DFT (PBEsol) gives rhombohedral Os$_{2}$Ba$_{6}$N$_{6}$O (R$\bar{3}$) a lattice constant a of 7.992 Å and a lattice constant c of 16.93 Å.

PBEsol+DMFT predicts that epsilon-CoSi has a largest lasting moment of a d shell in the paramagnet of 0.057 μB and a largest instantaneous moment of a d shell of 1.272 μB.

HSE06 hybrid DFT gives a Ge atom occupying an Al lattice site (Ge$_\text{Al}$) in tetragonal Al$_{2}$Zn$_{2}$La (I4/mmm) (1 in 10) a density of states within about 0.4 eV of the Fermi level of 0.234 states/eV per atom.

HSE06 hybrid DFT predicts that Hg substituting for Al in rhombohedral LaAlO3 (R-3c) (1 in 14) (remark: doubtful: it includes the strain energy of another functional's geometry) has a substitution energy of 11.93 eV.